Calculated properties

Crystal; Case; Method; Remark; Result
boron–cobalt neutral-atom pair in isolation; lowest electronic state found, unrestricted calculation; scalar-relativistic r2SCAN; spin-contaminated, so the true ground state's may differ; net number of unpaired spins (0.7 Å apart) 0.00
sulfur–krypton neutral-atom pair in isolation; lowest electronic state found, unrestricted calculation; scalar-relativistic r2SCAN; -; "net number of unpaired spins (0.5 Å apart) 4; net number of unpaired spins (0.6 Å apart) 4; net number of unpaired spins (0.7 Å apart) 4; net number of unpaired spins (0.8 Å apart) 4; net number of unpaired spins (0.9 Å apart) 0.00; net number of unpaired spins (1 Å apart) 0.00"